Simulation summary

* TaN (space group P-6m2), interstitial F, under 1 bar of F2, if no compound forms: PBEsol on rescaled r2SCAN geometries (remark: not checked against measurements) common logarithm of the equilibrium F-to-host atom ratio in solid solution at 100 °C -23.1, common logarithm of the equilibrium F-to-host atom ratio in solid solution at 400 °C -15.1, common logarithm of the equilibrium F-to-host atom ratio in solid solution at 800 °C -11.4